Task: estimate the harmonic transition-state theory on rev-vdW-DF2 result for the bond-breaking step MoO2Br2* → MoOBr2* + O* on hydrogen-precovered molybdenum (110), 10.7 H nm⁻² (slab area 1.12 × 10⁻¹⁴ cm² per cell) (remark: this method missed its lab check on clean surfaces' barriers; the layer rearranges into a higher form than its reference, and a lower one may exist; may be too fast, as any rise to the separated fragments isn't counted).
Answer: log10 of the reaction probability per collision from the gas (300 °C, if the layer doesn't block it) 0.0